Calculated properties

DFT-r2SCAN gives an O atom (bonded to 1 In, 1 Ga and 1 Zn; 3.92 Å from the defect) at interstitial H (charge -1; as a hydroxyl; nearest metals Zn at 2.3 Å, Zn at 2.3 Å, Zn at 2.5 Å, In at 2.7 Å and In at 3.1 Å) in amorphous In-Ga-Zn-O (In:Ga:Zn = 4:2:3) (remark: such values missed their lab check; a learned potential made the glass; it may ionize in a larger cell; metals trap two of the electrons, and in HSE06 such forms are almost never as stable as charge +1) a quadrupole coupling C_Q of ¹⁷O of 4.28 MHz and a field-gradient asymmetry η of 0.32.
LAK on r2SCAN geometries gives an O atom (bonded to 3 In and 1 Ga; 2.92 Å from the defect) at an O vacancy (charge +2; the missing O was bonded to 2 Ga and 1 Zn; nearest metals Ga at 2.3 Å, Zn at 2.6 Å, Ga at 3.0 Å, Ga at 3.4 Å and Zn at 3.4 Å) in InGaZnO4 (amorphous) (remark: such values missed their lab check; a learned potential made the glass) a quadrupole coupling C_Q of ¹⁷O of 3.41 MHz.